Simulation summary

crystal, case, functional, remark, result
amorphous InGaZnO4 with a surface OH density of 6.9 nm⁻², "band of the bend of OH bonded to Ga and In (mixed with the bend of OH bonded to Ga; the lower in wavenumber of 2 such; one mode per cell) at the reacting site after the step O-AlCl2* + H2O → O-AlCl(OH)* + HCl (earlier: AlCl3 monomer binds at O-H and loses Cl as HCl), 1.2 nm² surface cell", PBEsol, "not checked against measurements; one small patch, and a learned potential made the glass; the product may have lower forms", "infrared intensity (per cell, field normal to the surface) 1.3 km/mol"
β-Si3N4(0001) surface terminated with 6.0 NH2 and 6.0 NH per nm², "band of the antisymmetric Hf-N stretch of NH2 bonded to Hf (2 modes per cell) at the reacting site after the step N-HfCl(NH2)2* + NH3 → N-Hf(NH2)3* + HCl (earlier: HfCl4 binds at N-H and loses Cl as HCl, then NH3 replaces the grafted group's Cl with NH2, releasing HCl (twice)), 1.5 nm² surface cell", PBEsol, "not checked against measurements; the product may have lower forms; less sure, as it couples to atoms that were held; rough, from few k-points", "infrared intensity (per cell, summed over both in-plane directions) 37 km/mol"
α-cristobalite SiO2(101) with a single-silanol density of 4.9 nm⁻², "band of the O-H stretch of hydrogen-bonded OH bonded to Al and Si (one mode per cell) at the reacting site after the step Al-O-H* + HfCl4 → Al-O-HfCl3* + HCl (earlier: AlMe3 monomer binds at O-H and loses Me as CH4, then H2O replaces the grafted group's Me with OH, releasing CH4 (twice)), 1.6 nm² surface cell", PBEsol, "not checked against measurements; the product may have lower forms; rough, from few k-points", "infrared intensity (per cell, summed over both in-plane directions) 1500 km/mol"
clean InAs(110), "band of the In-Cl stretch of Cl bonded to In (one mode per cell) at the reacting site after the step HfCl4 → HfCl3* + Cl*, 1.6 nm² surface cell", rev-vdW-DF2, not checked against measurements; the product may have lower forms, "infrared intensity (per cell, field normal to the surface) 5.1 km/mol"
hydroxylated (001)-oriented monoclinic HfO2 surface with 7.6 × 10¹⁴ bridging OH/cm², "band of the bend of OH bonded to two Hf (mixed with the antisymmetric Hf-O stretch of OH bonded to two Hf; symmetric Hf-O stretch of OH bonded to two Hf; the 4th highest in wavenumber of 5 such; one mode per cell) at the reacting site before the step O-H* + HfCl4 → O-HfCl3* + HCl, 1.1 nm² surface cell", PBEsol, "not checked against measurements; less sure, as it couples to atoms that were held", "infrared intensity (per cell, field normal to the surface) 1.6 km/mol"
otherwise H-terminated Si(110), "band of the bend of SiH bonded to three Si (4 modes per cell) at the reacting site after the step PH3(g) → PH2* + H* (at two bonded surface atoms (bare Ge and bare Ge)), 1.3 nm² surface cell", rev-vdW-DF2, not checked against measurements; the product may have lower forms, "infrared intensity (per cell, field normal to the surface) 0.9 km/mol"
adsorbate-free Mo(110), "band of the up-and-down vibration of H bonded to three Mo (mixed with the in-plane vibration of H bonded to three Mo; one mode per cell) at the reacting site after the step SiH4 → SiH3* + H*, 1.1 nm² surface cell", PBEsol, not checked against measurements; the product may have lower forms, "infrared intensity (per cell, field normal to the surface) 0.1 km/mol"
Si0.25Ge0.75(001)-2×1:H (termination intact outside the reaction site), "band of the symmetric stretch of H bonded to B and Si (mixed with the antisymmetric stretch of H bonded to B and Si; one mode per cell) at the reacting site after the step B2H6(g) → BH3* + BH3(g) (at the two atoms of one dimer (bare Si and bare Si)), 2.5 nm² surface cell", PBEsol, "not checked against measurements; the product may have lower forms; rough, from few k-points", "infrared intensity (per cell, summed over both in-plane directions) 190 km/mol"
"La2O3(0001) (hexagonal, hydroxylated, 10.0 OH/nm²)", "band of the O-H stretch of OH bonded to Hf and La (one mode per cell) at the reacting site after the step O-H* + O-HfCl3* → (O)2HfCl2* + HCl (earlier: HfCl4 binds at O-H and loses Cl as HCl), 1.2 nm² surface cell", PBEsol, "not checked against measurements; one of several forms of this termination; the product may have lower forms; rough, from few k-points", "infrared intensity (per cell, summed over both in-plane directions) 15 km/mol"
AlN(10-10) fully covered with Al–OH and N–H groups (one adsorbate per top-layer Al or N), "band of the Al-O stretch of OH bonded to Al (mixed with the motion of the slab's own bonds; one mode per cell) at the reacting site after the step O-H* + Hf(NMe2)4 → O-Hf(NMe2)3* + HNMe2, 0.9 nm² surface cell", PBEsol, not checked against measurements; the product may have lower forms, "infrared intensity (per cell, field normal to the surface) 5.4 km/mol"
"Ru(0001), with a quarter layer of O in hcp hollows (2×2)", "band of the skeletal bend at N bonded to two C and two Ru (mixed with the Hf-N stretch of N bonded to two C and Hf; motion of the slab's own bonds; the lower in wavenumber of 2 such; one mode per cell) at the reacting site after the step Hf(NMe2)4 → Hf(NMe2)3* + NMe2*, 1.0 nm² surface cell", r2SCAN+rVV10, not checked against measurements; the product may have lower forms, "infrared intensity (per cell, field normal to the surface) 2.9 km/mol"
GaN(10-10) fully covered with Ga–NH2 and N–H groups (one adsorbate per top-layer Ga or N), "band of the wag of NH2 bonded to Ga (mixed with the Ga-N stretch of NH2 bonded to Ga; the lower in wavenumber of 2 such; one mode per cell) at the reacting site after the step N-H* + HfCl4 → N-HfCl3* + HCl, 1.0 nm² surface cell", rev-vdW-DF2, "not checked against measurements; the product may have lower forms; less sure, as it couples to atoms that were held", "infrared intensity (per cell, field normal to the surface) 5.8 km/mol"
"hydroxylated α-Al2O3(0001), with 15.3 bridging OH per nm²", "band of the symmetric Si-C stretch of CH3 bonded to Si (one mode per cell) at the reacting site before the step O-SiMe3* + ZnEt2 → O-ZnEt* + SiMe3Et (earlier: SiMe3(NMe2) binds at O-H and loses NMe2 as HNMe2), 1.4 nm² cell", PBEsol, "not checked against measurements; rough, from few k-points", "infrared intensity (per cell, summed over both in-plane directions) 50 km/mol"
uncovered rutile SnO2(110) slab, "band of the Hf-Cl stretch of Cl bonded to Hf (one mode per cell) at the reacting site after the step HfCl4 → HfCl3* + Cl*, 1.3 nm² surface cell", rev-vdW-DF2, not checked against measurements; the product may have lower forms, "infrared intensity (per cell, field normal to the surface) 31 km/mol"
clean (2 × 1) Ge(001) surface, "band of the bend of GeH bonded to three Ge (2 modes per cell) at the reacting site after the step SiH3CH3(g) → SiH2CH3* + H* (at the two atoms of one dimer (bare Ge and bare Ge)), 2.6 nm² surface cell", rev-vdW-DF2, not checked against measurements; the product may have lower forms, "infrared intensity (per cell, field normal to the surface) 0.3 km/mol"